Simulation summary

According to r2SCAN+rVV10, the band of the symmetric C-H stretch of CH3 bonded to O (3 modes per cell) at the reacting site after the step O-H* + Si(nPr)(OMe)3 → O-Si(OMe)3* + C3H8 on hydroxylated α-cristobalite SiO2(101) (single silanols, 4.9 OH/nm²) (1.6 nm² cell) (remark: such values missed their lab check in r2SCAN+rVV10; the product may have lower forms) has a harmonic wave number of the lowest-energy mode in the band of 3004 1/cm and a harmonic frequency ω of the band's highest-frequency mode of 3026 1/cm. According to r2SCAN+rVV10, the band of the rock of CH3 bonded to Si (2 modes per cell) at the reacting site after the step SiH3CH3(g) → SiH3* + CH3* (at the two atoms of one dimer (bare Si and bare Ge)) on otherwise hydrogen-saturated 2×1 silicon (001) surface (2.4 nm² cell) (remark: the product may have lower forms) has a harmonic wave number of the lowest-energy mode in the band of 779 1/cm and a harmonic frequency ω of the band's highest-frequency mode of 783 1/cm. According to r2SCAN+rVV10, the band of the antisymmetric deformation of CH3 bonded to Al (2 modes per cell) at the reacting site after the step AlMe2(OiPr) → AlMe(OiPr)* + Me* on pristine Mo(110) slab (1.1 nm² cell) (remark: such values missed their lab check in r2SCAN+rVV10; the product may have lower forms) has a harmonic wave number of the lowest-energy mode in the band of 1427 1/cm and a harmonic frequency ω of the band's highest-frequency mode of 1437 1/cm. At the r2SCAN+rVV10 level, the band of the scissor of NH2 bonded to Si (2 modes per cell) at the reacting site after the step N-H* + Hf(NMe2)4 → N-Hf(NMe2)3* + HNMe2 on amorphous Si3N4 with surface NH2 (4.3 nm⁻²) and NH (4.3 nm⁻²) (1.2 nm² cell) (remark: such values missed their lab check in r2SCAN+rVV10; one small patch, and a learned potential made the glass; the product may have lower forms) shows a harmonic wave number of the lowest-energy mode in the band of 1537 1/cm, a harmonic frequency ω of the band's highest-frequency mode of 1564 1/cm, a harmonic vibrational frequency for an electric field normal to the surface of 1549 1/cm and a harmonic wavenumber for an electric field parallel to the surface of 1538 1/cm. At the r2SCAN+rVV10 level, the band of the rock of CH3 bonded to three Ru (6 modes per cell) at the reacting site after the step AlMe2* → AlMe* + Me* (earlier: AlMe3 monomer dissociates at its bond to Me) on pristine Ru(0001) slab (1.0 nm² cell) (remark: such values missed their lab check in r2SCAN+rVV10; one Me had left the Al atom beforehand, which the equation doesn't show; the product may have lower forms) shows a harmonic wave number of the lowest-energy mode in the band of 430 1/cm and a harmonic frequency ω of the band's highest-frequency mode of 481 1/cm. At the r2SCAN+rVV10 level, the band of the rock of CH3 bonded to Si (mixed with the antisymmetric Si-C stretch of CH3 bonded to Si; the 2nd highest in wavenumber of 3 such; 2 modes per cell) at the reacting site after the step SiHMe3 → SiMe3* + H* on pristine Ir(111) slab (1.0 nm² cell) (remark: such values missed their lab check in r2SCAN+rVV10; the product may have lower forms) shows a harmonic wave number of the lowest-energy mode in the band of 727 1/cm and a harmonic frequency ω of the band's highest-frequency mode of 732 1/cm. At the r2SCAN+rVV10 level, the band of the antisymmetric C-H stretch of CH3 bonded to Si (6 modes per cell) at the reacting site after the step O-H* + SiMe3(NMe2) → O-SiMe3* + HNMe2 on hydroxylated (001)-oriented monoclinic ZrO2 surface with 7.5 × 10¹⁴ bridging OH/cm² (1.1 nm² cell) (remark: such values missed their lab check in r2SCAN+rVV10; the product may have lower forms) shows a harmonic wave number of the lowest-energy mode in the band of 3079 1/cm, a harmonic frequency ω of the band's highest-frequency mode of 3094 1/cm, a harmonic vibrational frequency for an electric field normal to the surface of 3086 1/cm and a harmonic wavenumber for an electric field parallel to the surface of 3091 1/cm. According to r2SCAN+rVV10, the band of the bend of OH bonded to two Al (the higher in wavenumber of 2 such; 5 modes per cell) at the reacting site before the step O-H* + RuCp2 → O-Ru(C5H5)* + CpH on hydroxylated α-Al2O3(0001), with 15.3 bridging OH per nm² (1.4 nm² cell) (remark: such values missed their lab check in r2SCAN+rVV10) has a harmonic wave number of the lowest-energy mode in the band of 901 1/cm and a harmonic frequency ω of the band's highest-frequency mode of 963 1/cm.